Calculated properties

We ran optB88-vdW//rev-vdW-DF2 on I atom transfer from adsorbed SiFI3 to the Si-terminated NbSi2(10-12) surface, leaving SiFI2* (remark: not checked against measurements) and found that its reaction energy for separately adsorbed reactants and products is -1.52 eV. When the reaction SiCl2N(C(CH3)(NCH(CH3)2))(CH(CH3)2)* → iPr-amd* + SiCl2* on Si-terminated NiSi2(111) (iPr-amd: N,N'-diisopropylacetamidinate) is calculated with rev-vdW-DF2 (remark: not checked against measurements), the reaction energy for separately adsorbed reactants and products is -0.10 eV. When c-[C(C(CH2)(CH3))CHCHC(CH3)CHCH]* → c-[C(C(CH)(CH3))CHCHC(CH3)CHCH]* + H* on Ru(0001) is calculated with r2SCAN+rVV10//rev-vdW-DF2 (remark: not checked against measurements), the reaction energy for separately adsorbed reactants and products is -0.24 eV. When the reaction SnH3* → SnH* + H2(g) (elimination from an adsorbed fragment; the group's H leaves with one of its own H atoms) at the two atoms of one dimer (Si-SnH3 and Si-H) on otherwise H-covered Si(001)-2×1 (2.36 nm² cell) is calculated with HSE06-D3(BJ)//r2SCAN+rVV10 (remark: not checked against measurements; the surface rearranged as it relaxed), the reaction energy with products at infinite separation is 0.70 eV, the surface reaction energy excluding product desorption is 0.60 eV and the desorption energy of the gas-phase product is 0.10 eV. We ran RPBE//rev-vdW-DF2 on MoO(NH3)Cl4* dissociation to MoOCl4* + NH3* on β-Mo2N(001) (Mo/N termination) (remark: this method puts whole depositions too far uphill; the program warned about an electronic state) and found that its reaction energy for separately adsorbed reactants and products is -1.52 eV. When COH(a) → CO(a) + H(a) on the Rh(211) facet is calculated with rev-vdW-DF2 (remark: not checked against measurements), the reaction energy for separately adsorbed reactants and products is -0.88 eV. We ran RPBE//r2SCAN+rVV10 on the reaction BuPO3H2 → O2P(OH)Bu* + H* (by O-H scission; BuPO3H2 = butylphosphonic acid) on non-crystalline RuO2 skin on Ru(0001) carrying 3.8 OH groups per nm² (native oxide of ruthenium, modelled) (lateral cell area: 1.57 nm²) (remark: not checked against measurements; its electronic state is in doubt; one patch of a glass that a learned potential made) and found that its adsorbed-product state energy with respect to the isolated reactants is 0.35 eV. We ran rev-vdW-DF2 on the step Al(N(CH3)3)* → Al* + N(CH3)3* on the (110) face of NiAl, Al/Ni-terminated (remark: this method puts whole depositions too far uphill) and found that its reaction energy for separately adsorbed reactants and products is 0.37 eV. We ran HSE06-D3(BJ)//r2SCAN+rVV10 on the reaction Al (adatom) + Si (top layer) → Al (top layer) + Si (adatom) (an adatom's exchange into the top layer) on clean Si0.5Ge0.5(001)-2×1, strained to the lattice of Si (−2.0%) (2.36 nm² cell) (remark: not checked against measurements; one random arrangement of the alloy) and found that its reaction energy is 0.66 eV and its best-site reaction energy to the product, among the sites sampled is 0.27 eV. When the reaction Al(iPr-amd)(CH3)2* → Al(CH3)2* + iPr-amd* on Al/Co-terminated CoAl(110) (iPr-amd: N,N'-diisopropylacetamidinate) is calculated with RPBE//rev-vdW-DF2 (remark: this method puts whole depositions too far uphill), the reaction energy for separately adsorbed reactants and products is -0.31 eV. We ran r2SCAN+rVV10 on the reaction HfI4 → HfI3* + I* at a full inhibitor layer of ethanol (bound by EtOH → C2H5O* + ½ H2; 6.7 per nm²), less one molecule per cell, on clean (110) facet of W (lateral cell area: 1.48 nm²) (remark: not checked against measurements; the inhibitors move aside, over an unknown barrier; the reference layer relaxed to a lower form) and found that its adsorbed-product state energy with respect to the isolated reactants is -0.77 eV. We ran rev-vdW-DF2//r2SCAN+rVV10 on the reaction [C4H7O]* + Mo(cht)(CO)3 → [C4H7O]Mo(cht)(CO)2* + CO (Mo(cht)(CO)3 = tricarbonyl(cycloheptatriene)molybdenum) at a full inhibitor layer of butanal (bound by butanal → C4H7O* + ½ H2; 5.9 per nm²), less one molecule per cell, on clean (110) facet of Mo (lateral cell area: 1.54 nm²) (remark: not checked against measurements; a spectator ligand has slipped on or left its metal) and found that its adsorbed-product state energy with respect to the isolated reactants is 1.15 eV and its reaction energy from the separated reactants to the separated products is 1.31 eV.